Computed values

- SrCu₂O₃ (Pmmn): LDA N(E) within ~0.4 eV of EF 0.300 states/eV per atom
- Ba6S5 (C2/m): r²SCAN unit-cell parameter a 7.880 Å, b-axis lattice constant 13.64 Å, c-axis length 7.879 Å, mass density 4.094 g/cm3, average distance from each atom to its closest neighbor 3.184 Å, interaxial angle β in the conventional cell 109.5 deg
- La₂Pd₆P (R3̄m), (0001) face, slab thickness = 11.3 Å: GGA-PBEsol work function φ 4.3 eV
- Mn₂SCl₂ (C2/m), neutral S(Cl) defect, 30-atom supercell, elemental reference states: r²SCAN (remark: doubtful: it includes the strain energy of another functional's geometry) ΔEf 1.9 eV
- Cu3Au-type TaIr₃, (311) face, slab thickness = 3.5 Å: GGA-PBEsol N(E) within ~0.2 eV of EF 1.359 states/eV per atom
- K₂CdSiTe₄, film with its surfaces parallel to the (100) planes, thickness: approx. 13 Å, indexing: ordered cell: GGA-PBEsol unit-cell parameter a 7.106 Å, b-axis lattice constant 8.455 Å, average distance from each atom to its closest neighbor 2.819 Å, thickness between the outermost atoms 11.40 Å
- Ta₂W₂MoS₁₀, neutral V(S) defect (next to 1 Ta and 2 W) in a sheet, periodic cell with 30 atoms: optPBE-vdW calculated width of the largest electronic gap close to EF 0.750 eV, calculated energy gap between occupied and unoccupied states 0.109 eV
- TiMoGe₄, film with its surfaces parallel to the (110) planes, thickness ≈ 8 Å, indices referred to the ordered cell, Si substituted for the outermost Ge: LDA work function φ 4.5 eV
- Sr₅Pd₂Sn (Fmmm): WC N(E) within ~0.4 eV of EF 0.534 states/eV per atom
- 1T'-TaTe2 (C2/m), La substituting for Ta (site 1 of 2), 1 in 9: rev-vdW-DF2 N(E) within ~0.4 eV of EF 0.523 states/eV per atom
- CrTiHfN₃ (P3m1): GGA-PBEsol (remark: not the ground state) N(E) within ~0.2 eV of EF 0.376 states/eV per atom, DOS spin polarization near EF -0.17 %, arithmetic mean of the Voigt and Reuss shear moduli 169.2 GPa, Hill-averaged Young's modulus 422.1 GPa, C11 521.1 GPa, C12 159.2 GPa
- AgCd2GaSe4 (Pm), Ge substituting for Ga, 1 in 4: vdW-DF3-opt1 (remark: doubtful: it includes the strain energy of another functional's geometry) ΔE_sub 0.8 eV